Simulation summary

compound; symmetry; case; experiment; method; remark; result
rhombohedral bismuth telluride; -; uniaxial strain ∥ [11-20]: +1.5%; unstrained Bi2Te3 (R-3m): smallest direct gap = 0.18 eV; HSE06+D3(BJ); -; "computed smallest direct gap 0.547 eV; energy relative to the unstrained cell 1.223 meV/atom; uniaxial stress, positive in tension 0.793 GPa"
Cd5Sr; #191; -; -; optB86b-vdW; -; formation energy -0.21 eV per atom
Cu2Ag4Ni; #139; -; -; PBEsol; -; "elastic constant C33 133.4 GPa; elastic constant C44 69.66 GPa; Poisson's ratio (Hill average) 0.354; longitudinal speed of sound in a polycrystal 4.323 km/s; transverse speed of sound in a polycrystal 2.056 km/s; elastic Debye temperature 277.0 K"
Rb4HClBr2; #10; uniaxial strain ∥ [001]: -1%; -; HSE06; -; volume 37.6 Å³ per atom
AgSr2LiO4; #123; -; -; TASK; -; computed band gap 1.44 eV
Al2BeSe4; #82; -; -; WC; doubtful: it includes the strain energy of another functional's geometry; formation energy -0.83 eV per atom
GaInSTe; #164; (0001)-plane biaxial strain: -0.5%; -; HSEsol; -; computed smallest direct gap 0.419 eV
MgCa2O3; #71; at 3 GPa; -; mBEEF; -; volume 12.3 Å³ per atom
BiInS2; #12; at 4 GPa; -; SevenNet-l3i5 (machine-learned potential); doubtful; highest zone-centre vibration of the computed cell 393.5 cm⁻¹
MoHfTa2P4; #156; -; -; r2SCAN; -; formation energy -0.99 eV per atom
PN2F5; #1; at 3 GPa; -; HSE06+D3(BJ); -; volume 13.3 Å³ per atom
In2Cu3Ag; #156; -; -; PBEsol; -; lowest optical phonon at the zone centre (negative if imaginary) 41.35 cm⁻¹
AlGa2InO6; #148; at 10 GPa; -; r2SCAN; -; volume 10.0 Å³ per atom
Al4PAs2Sb; #25; -; -; PBEsol; -; electron effective mass 0.26 electron masses
BaCdAg2Zn; F222; -; -; SevenNet-l3i5 (machine-learned potential); -; "shear modulus (Hill average) 6.78 GPa; Young's modulus (Hill average) 19.27 GPa; Poisson's ratio (Hill average) 0.421; longitudinal speed of sound in a polycrystal 2.712 km/s; transverse speed of sound in a polycrystal 1.002 km/s; elastic Debye temperature 114.2 K"
SnPd2Lu; #225; -; -; r2SCAN; -; "density of states within about 0.2 eV of the Fermi level 0.409 states/eV per atom; mean Fermi velocity 6.132 10⁵ m/s; Drude plasma energy (mean over directions) 4.903 eV; resistivity times mean free path, ρλ (mean over directions) 13.74 10⁻¹⁶ Ω m²"